First-principles data

zincblende silicon carbide, Ni-for-Si substitution (Ni<sub>Si</sub>), 3C polytype, charge +1, spin 1/2, about C3v symmetry, nucleus: Si with 4 C at 1.88 to 1.89 Å, 3.07 Å from the atom with the most spin, mean of 3 alike
functional: PBEsol on HSE06 geometries
remark: the isotropic part lacks core polarization
isotropic hyperfine constant a(²⁹Si): 8.77 MHz
anisotropic part b of the silicon-29 hyperfine interaction (where A∥ = a + 2b): 0.01 MHz

silicon, defect pair of Te at a substitutional site and interstitial O (Te<sub>Si</sub>–O<sub>i</sub>), charge +1, spin 1/2, about Cs symmetry, nucleus: Si with 4 Si at 2.35 to 2.36 Å, 5.75 Å from the atom with the most spin, mean of 2 alike, the lower in isotropic coupling's size of 2 such
functional: HSE06
remark: probably depends on the cell's size; the isotropic part lacks core polarization
isotropic hyperfine constant a(²⁹Si): -19.1 MHz
anisotropic part b of the silicon-29 hyperfine interaction (where A∥ = a + 2b): -0.55 MHz

β-silicon nitride, defect pair of a Hf-for-Si substitution and a Hf-for-Si substitution (Hf<sub>Si</sub>–Hf<sub>Si</sub>), charge -1, spin 1/2, about C1 symmetry, nucleus: Si with 4 N at 1.67 to 1.76 Å, 2.99 Å from the atom with the most spin
functional: DD-PBE0 on HSE06 geometries
remark: the isotropic part lacks core polarization
isotropic hyperfine constant a(²⁹Si): -11.2 MHz
anisotropic part b of the silicon-29 hyperfine interaction (where A∥ = a + 2b): -0.40 MHz